{"compound": "diamond cubic Si", "space_group": "Fd-3m", "system": "Tl on Si's site, charge 0, spin 1/2, about C3v symmetry, nucleus: Si with 4 Si at 2.35 to 2.36 Å, 3.71 Å from the atom with the most spin, mean of 3 alike", "method": "PBEsol on HSE06 geometries", "remark": "probably depends on the cell's size", "net spin on the atom (in its Voronoi cell) [electrons]": 0.023}